Computed values

hexagonal Mg3YSc3(0001) surface (P6_3/m), t_film = 13.1 Å by LDA => work function φ 3.82 eV
Sr2Zn6Ga3, slab cut parallel to the (10-10) plane, approximately 13 Å thick, indexed in the unit cell of the ordered structure by SOGGA => work function φ 3.22 eV
orthorhombic AlSiP3(001) surface (Pnma), t_film = 6.1 Å by r2SCAN+D3(BJ) => EA 3.92 eV
orthorhombic ZnGaAlO4 (Imma) by GGA-PBEsol => V/N 9.9 Å³ per atom
monoclinic CsNaMgO2(001) surface (C2/c), t_film = 9.7 Å by HSE06 => ionization energy 3.89 eV
1T-PtS2, Bi-for-S substitution, substituted fraction x = 1/18 by r2SCAN+D3(BJ)-ATM (remark: doubtful) => total magnetization of the cell 0.407 Bohr magnetons, highest spin magnetic moment among all atomic sites 0.059 Bohr magnetons
Cu2HfSe2Te (C2/m), (110) surface, 3.8 Å film by r²SCAN => EA 4.40 eV
monoclinic Sc3GaN4 (C2/m), neutral N vacancy (next to 2 Ga and 4 Sc), 32-site supercell by HSE06 (remark: doubtful) => calculated largest eigenvalue gap in the neighborhood of the Fermi level 0.730 eV
monoclinic Ge3SiO8 (P2/m) by r²SCAN => E_form -2.06 eV atom⁻¹
TiCo2Al5 (I4/mmm), Ni substituting for Co, 1 in 8 by HSE06 => DOS within ~0.4 eV of EF 0.278 states/eV per atom
monoclinic BaCuBiSe3 (P2_1/m) by r2SCAN+SOC => calculated electronic band gap 0.30 eV
tetragonal CrPdAu2 (P4/mmm), neutral Pd-on-Au antisite, pure-element reservoirs, 32-atom supercell by vdW-DF2 (remark: doubtful: it includes the strain energy of another functional's geometry) => E_f -0.58 eV
rhombohedral Rb2K2ZnP2 (R3m) by PET-MAD-S 1.6 (machine-learned potential) => Voigt–Reuss–Hill shear modulus 8.07 GPa, isotropic Young's modulus in the Voigt–Reuss–Hill (VRH) scheme 21.05 GPa, highest Γ-point phonon frequency of the simulation cell 418.9 cm⁻¹, E_mix (ref. K4ZnP2 and Rb4ZnP2, both R-3m) 5.300 meV/atom, Hill-averaged Poisson ratio 0.304, polycrystalline longitudinal elastic wave velocity vl 3.408 km/s
monoclinic La6AgAuO12 (C2/m) by r²SCAN => calculated density 7.135 g/cm³, average nearest-neighbor distance ⟨dNN⟩ 2.183 Å, cell length a 7.960 Å, lattice constant b 11.50 Å, cell parameter along the c axis 7.135 Å, lattice parameter β (conventional cell) 108.6 °
tetragonal Zr2CoNiSb2 (I-42d) by MACE-MPA-0 (machine-learned potential) => lowest optical-branch frequency at the BZ center (negative for an imaginary mode) 110.9 cm⁻¹
tetragonal LaVO4(001) surface (I4_1/a), t_film = 11.9 Å by HSE06 => average nearest-neighbor distance ⟨dNN⟩ 1.826 Å, film thickness (nucleus to nucleus) 10.68 Å, min. internuclear distance 1.671 Å
tetragonal BaScAu(101) surface (P4/nmm), t_film = 12.1 Å by BEEF-vdW (remark: doubtful: it includes the strain energy of another functional's geometry) => γ_surf 0.74 J/m²
monoclinic SnGeSe4 (P2/m), ultrathin sheet, 1 ML by r2SCAN+D3(BJ) => calculated electronic band gap 0.50 eV
tetragonal La2Au3GaAl4 (P-4m2) by GGA-PBEsol => E_form -0.75 eV atom⁻¹
monoclinic HfZr2PdNiCuAl3 (Pm) by BEEF-vdW => calculated electronic band gap 0.00 eV
orthorhombic V2Ru (Cmcm) by GGA-PBEsol => DOS within ~0.2 eV of EF 0.692 states/eV per atom
trigonal InSiTe3 (P-31m), Pt-for-Si substitution, substituted fraction x = 1/6 by rVV10 => cell length a 7.204 Å, cell parameter along the c axis 7.130 Å, doped-site bond distance d_avg, averaged over the 4 nearest neighbours 2.553 Å, change in average atomic volume -0.821 %
rhombohedral Mg2GaAl3O8 (R3m), neutral O vacancy (next to 3 Al and 1 Mg), pure-element reservoirs, 56-atom supercell by N12 (remark: doubtful: it includes the strain energy of another functional's geometry) => E_f 6.68 eV
orthorhombic Nb2W3MoC6 (Pmm2), neutral Mo vacancy, 48-site supercell by r2SCAN+SOC => DOS within ~0.4 eV of EF 0.387 states/eV per atom